Computed values

- MgZrPdAu [#216]: DFT-r2SCAN Im ε_inter at ħω = 3 eV 8.2, Im ε_inter at ħω = 5 eV 9.2
- YMg14Al [#38]: DFT-r2SCAN Im ε_inter at ħω = 3 eV 5.3, Im ε_inter at ħω = 5 eV 1.2
- NiCu5Au6 [#71]: DFT-r2SCAN Im ε_inter at ħω = 0.5 eV 50, Im ε_inter at ħω = 0.75 eV 22, Im ε_inter at ħω = 1 eV 24, Im ε_inter at ħω = 1.25 eV 22, Im ε_inter at ħω = 1.5 eV 15, Im ε_inter at ħω = 2 eV 11
- eta-Ta2N3 [Pnma]: DFT-r2SCAN Im ε_inter at ħω = 0.5 eV 8.5, Im ε_inter at ħω = 0.75 eV 6.3, Im ε_inter at ħω = 1 eV 2.3, Im ε_inter at ħω = 1.25 eV 2.0, Im ε_inter at ħω = 1.5 eV 10, Im ε_inter at ħω = 2 eV 6.8
- Pd6Cu5As [#71]: DFT-r2SCAN Im ε_inter at ħω = 0.5 eV 69, Im ε_inter at ħω = 0.75 eV 48, Im ε_inter at ħω = 1 eV 39, Im ε_inter at ħω = 1.25 eV 31, Im ε_inter at ħω = 1.5 eV 27, Im ε_inter at ħω = 2 eV 18
- Sc2Pd9In [#123]: DFT-r2SCAN Im ε_inter at ħω = 3 eV 12, Im ε_inter at ħω = 5 eV 6.6
- CsCl-type TiOs: DFT-r2SCAN Im ε_inter at ħω = 3 eV 36, Im ε_inter at ħω = 5 eV 15
- shandite-type Ni3Sn2S2: DFT-r2SCAN Im ε_inter at ħω = 0.5 eV 57, Im ε_inter at ħω = 0.75 eV 34, Im ε_inter at ħω = 1 eV 25, Im ε_inter at ħω = 1.25 eV 25, Im ε_inter at ħω = 1.5 eV 21, Im ε_inter at ħω = 2 eV 16
- CuTe2 [#164]: r²SCAN+rVV10 Im ε_inter at ħω = 0.5 eV 60, Im ε_inter at ħω = 0.75 eV 56, Im ε_inter at ħω = 1 eV 62, Im ε_inter at ħω = 1.25 eV 49, Im ε_inter at ħω = 1.5 eV 25, Im ε_inter at ħω = 2 eV 10
- BaSnGe [#194]: DFT-r2SCAN Im ε_inter at ħω = 3 eV 17, Im ε_inter at ħω = 5 eV 7.2
- CsCl-type LaHg: DFT-r2SCAN Im ε_inter at ħω = 0.5 eV 31, Im ε_inter at ħω = 0.75 eV 37, Im ε_inter at ħω = 1 eV 36, Im ε_inter at ħω = 1.25 eV 32, Im ε_inter at ħω = 1.5 eV 21, Im ε_inter at ħω = 2 eV 22
- BaGaSn2 [P21/m]: DFT-r2SCAN Im ε_inter at ħω = 0.5 eV 26, Im ε_inter at ħω = 0.75 eV 19, Im ε_inter at ħω = 1 eV 18, Im ε_inter at ħω = 1.25 eV 17, Im ε_inter at ħω = 1.5 eV 17, Im ε_inter at ħω = 2 eV 22
- Zr2Pd [I4/mcm]: DFT-r2SCAN Im ε_inter at ħω = 3 eV 12, Im ε_inter at ħω = 5 eV 8.6
- WAl6 [#63]: DFT-r2SCAN Im ε_inter at ħω = 3 eV 30, Im ε_inter at ħω = 5 eV 11
- Zr4TaIn3 [I4/mmm]: DFT-r2SCAN Im ε_inter at ħω = 0.5 eV 42, Im ε_inter at ħω = 0.75 eV 44, Im ε_inter at ħω = 1 eV 32, Im ε_inter at ħω = 1.25 eV 34, Im ε_inter at ħω = 1.5 eV 35, Im ε_inter at ħω = 2 eV 29
- Zr3Ir4Ge2Si2 [#71]: DFT-r2SCAN Im ε_inter at ħω = 0.5 eV 41, Im ε_inter at ħω = 0.75 eV 21, Im ε_inter at ħω = 1 eV 15, Im ε_inter at ħω = 1.25 eV 18, Im ε_inter at ħω = 1.5 eV 22, Im ε_inter at ħω = 2 eV 19
- ThSc4Mg3 [P4/mmm]: DFT-r2SCAN Im ε_inter at ħω = 3 eV 7.7, Im ε_inter at ħω = 5 eV 6.6
- Hf2PdH2 [I4/mmm]: DFT-r2SCAN Im ε_inter at ħω = 3 eV 7.9, Im ε_inter at ħω = 5 eV 9.4
- Nb12Au3Al [#47]: DFT-r2SCAN Im ε_inter at ħω = 3 eV 19, Im ε_inter at ħω = 5 eV 9.2
- Nb2AuSn [#123]: DFT-r2SCAN Im ε_inter at ħω = 0.5 eV 64, Im ε_inter at ħω = 0.75 eV 40, Im ε_inter at ħω = 1 eV 31, Im ε_inter at ħω = 1.25 eV 28, Im ε_inter at ħω = 1.5 eV 23, Im ε_inter at ħω = 2 eV 17
- LaRhSi2 [Cmcm]: DFT-r2SCAN Im ε_inter at ħω = 3 eV 10, Im ε_inter at ħω = 5 eV 8.8
- Y2Mg3In3 [Pmmm]: DFT-r2SCAN Im ε_inter at ħω = 3 eV 11, Im ε_inter at ħω = 5 eV 6.9
- SrPd3Sn [#74]: DFT-r2SCAN Im ε_inter at ħω = 0.5 eV 46, Im ε_inter at ħω = 0.75 eV 34, Im ε_inter at ħω = 1 eV 20, Im ε_inter at ħω = 1.25 eV 17, Im ε_inter at ħω = 1.5 eV 19, Im ε_inter at ħω = 2 eV 15
- Pd3AuSb8 [#148]: DFT-r2SCAN Im ε_inter at ħω = 3 eV 19, Im ε_inter at ħω = 5 eV 6.0